DFT results

- Pt8Cu [I4/mmm]: EAM (force field) c44 91.52 GPa, VRH Poisson's ratio 0.381, polycrystalline longitudinal sound velocity 4.276 km/s, transverse sound velocity vt of the polycrystalline aggregate 1.875 km/s, θD^el 258.2 K
- ordered AlP0.5As0.25Sb0.25 [Pmm2]: PBEsol CBM effective mass 0.27 m₀
- Mg2Cd2Hg2TeS5 [C2], +3% uniaxial strain along [010], other dimensions held: PBEsol computed VBM–CBM gap 0.61 eV
- LiScAuGa [F-43m]: PET-OMat-S (machine-learned potential) enthalpy of formation -0.64 eV/atom
- ordered ZrTa0.5Nb0.5O4F [P2]: PET-OMAD-S (machine-learned potential) volume per atom 13.2 Å3/atom
- Cd9Li [P4/mmm], lattice fixed to that of Ag9Li: MACE-MPA-0 (machine-learned potential) softest optical mode frequency at q = 0 (negative if unstable) 26.11 cm-1
- H [P63/mmc], at 4 GPa: r2SCAN+D3(BJ) (remark: doubtful: two programs disagree under rVV10) computed min. direct gap 7.824 eV; vs observed: H2 (solid, P63/mmc) at ambient pressure: optical gap 11.1 eV (solid hydrogen, absorption edge, approximate)
- InGa3N4 [P-43m]: PBEsol K0 171 GPa
- CaZnSi [P63/mmc]: PET-OMAD-S (machine-learned potential) enthalpy of formation -0.48 eV/atom
- Ti3Mo2 [R-3m]: BEEF-vdW volume per atom 16.3 Å3/atom
- CdAl2 [Fm-3m]: vdW-DF volume per atom 23.4 Å3/atom
- Ba2CrNbS4O2 [I4/mmm]: PBEsol (remark: not the ground state; doubtful: the cell and its end members may not have kept one structure) energy of mixing ΔE_mix (reference states: Ba2CrNbO6 and Ba2CrNbS6, both in space group Fm-3m) 50.36 meV per atom
- CsVOBr4 [C2]: r²SCAN (remark: doubtful) average high-frequency dielectric constant 3.696, orientationally averaged refractive index in the long-wavelength limit 1.923
- ordered Cd0.2Hg0.8Te [R3m]: HISS volume per atom 34.6 Å3/atom
- Cd2HgBe2S5 [R3m]: SevenNet-0+D3(BJ) (machine-learned potential) (remark: without LO-TO splitting) highest phonon wavenumber at q = 0 (without LO–TO splitting) 565 cm-1
- Co5In3 [Im-3m]: WC (remark: doubtful: it includes the strain energy of another functional's geometry) enthalpy of formation 0.19 eV/atom
- Ca2SnO4 [Pbam], -3% biaxial strain in the (001) plane: HISS softest optical mode frequency at q = 0 (negative if unstable) 116.4 cm-1
- ordered YIn1.5Ga1.5N4 [P3m1]: HSE06 calculated density 6.021 g/cm³, average distance from each atom to its closest neighbor 2.058 angstrom, a-axis lattice constant 3.461 angstrom, length of lattice vector c 22.43 angstrom, avg. NN distance at the Y site (4 neighbors) 2.198 angstrom
- ScInS2 [P63/mmc], -1.5% biaxial strain in the (0001) plane: r2SCANh E_strained − E_unstrained 3.703 meV per atom, mean biaxial stress (tension positive) -1.795 GPa
- RaCaSe2 [R-3m]: HSE06 (remark: without LO-TO splitting) highest phonon wavenumber at q = 0 (without LO–TO splitting) 198 cm-1
- Hf2TaMo3 [Cmm2]: PET-OMAD-S (machine-learned potential) (remark: without LO-TO splitting) highest phonon wavenumber at q = 0 (without LO–TO splitting) 229 cm-1
- Hf2AuCu [P4/mmm]: r²SCAN enthalpy of formation -0.26 eV/atom
- Rb2PdH6 [Fm-3m], [110] axis strained uniaxially by +0.8%: r²SCAN softest optical mode frequency at q = 0 (negative if unstable) 75.43 cm-1, average high-frequency dielectric constant 2.654, orientationally averaged refractive index in the long-wavelength limit 1.629
- ZnSnF6 [R-3]: PBEsol softest optical mode frequency at q = 0 (negative if unstable) 104.7 cm-1